DFT results

In6GaAs2Sb5 (R3m), Al substituting for In (site 4 of 6), 4.17% Al by r2SCANh → calculated ε(lowest unoccupied) − ε(highest occupied) 0.000 eV
trigonal ordered HfSnS1.5Se2.5 (P3m1), neutral hafnium self-interstitial (Hf(i)), 36-atom supercell by revTPSS → calculated ε(lowest unoccupied) − ε(highest occupied) 0.000 eV
monoclinic NbO4V (C2/c) by hybrid DFT (HSE06) → calculated ε(lowest unoccupied) − ε(highest occupied) 1.772 eV, maximum local spin moment 1.597 μ_B
Cd3Hg3S4Se2 (P3m1), I substituting for Se (next to 4 Cd), 1 in 6 by DFT (LDA) → calculated ε(lowest unoccupied) − ε(highest occupied) 0.000 eV
Sc4In3AlN8 (Pmm2), neutral N vacancy (site 3 of 6), 32-atom cell by SCAN0 → calculated ε(lowest unoccupied) − ε(highest occupied) 0.000 eV
NaLiZnO2 (C2/m), Co substituting for Li, 1 in 6 by hybrid DFT (HSE06) → calculated ε(lowest unoccupied) − ε(highest occupied) 0.745 eV, net spin magnetic moment per cell 2 μ_B, maximum local spin moment 2.230 μ_B
trigonal Hg5Te6Zn (P3m1), silver replacing mercury (Ag(Hg)) (site 3 of 5), 1-in-15 replacement by DFT (LDA) → calculated ε(lowest unoccupied) − ε(highest occupied) 0.000 eV
monoclinic GeKLaS4 (P21), neutral germanium-on-sulfur antisite defect (Ge(S)) (site 4 of 4), 28-atom supercell by r2SCANh → calculated ε(lowest unoccupied) − ε(highest occupied) 1.232 eV
rock-salt SnSe (Fm-3m), Nb substituting for Sn, 25% Nb by hybrid DFT (HSE06) (remark: doubtful: the moment doesn't fit the electron count, so bands are partly filled on this k-mesh) → calculated ε(lowest unoccupied) − ε(highest occupied) 0.000 eV, net spin magnetic moment per cell 1.25 μ_B, maximum local spin moment 0.919 μ_B
tetradymite-type Sb2SeTe2, sulfur replacing selenium (S(Se)), 1-in-13 replacement by HSE06+D3(BJ) → calculated ε(lowest unoccupied) − ε(highest occupied) 0.175 eV
trigonal ordered Sn0.125Ge0.75Si0.125 (P3m1), bismuth replacing germanium (Bi(Ge)) (site 8 of 12), 1-in-36 replacement by hybrid DFT (HSE06) → calculated ε(lowest unoccupied) − ε(highest occupied) 0.000 eV
rhombohedral As5In6P (R3), oxygen replacing arsenic (O(As)) (site 2 of 3), 1-in-20 replacement by DFT-PBEsol → calculated ε(lowest unoccupied) − ε(highest occupied) 0.000 eV
tetragonal Br5K2Ni (I4mm) by hybrid DFT (HSE06) → calculated ε(lowest unoccupied) − ε(highest occupied) 0.857 eV, maximum local spin moment 1.163 μ_B
rhombohedral CdCl6Na2Sn (R3), selenium replacing chlorine (Se(Cl)) (site 1 of 2), 1-in-24 replacement by ωB97X → calculated ε(lowest unoccupied) − ε(highest occupied) 5.587 eV, net spin magnetic moment per cell 1 μ_B, maximum local spin moment 0.271 μ_B
delafossite silver aluminate (R-3m), rhodium replacing silver (Rh(Ag)), 1-in-7 replacement by DD-RSH-CAM → calculated ε(lowest unoccupied) − ε(highest occupied) 2.159 eV, net spin magnetic moment per cell 0.000 μ_B, maximum local spin moment 0.000 μ_B
monoclinic Ga4In4P5Sb2Si (Cm), near pair by DFT-PBEsol → calculated ε(lowest unoccupied) − ε(highest occupied) 0.000 eV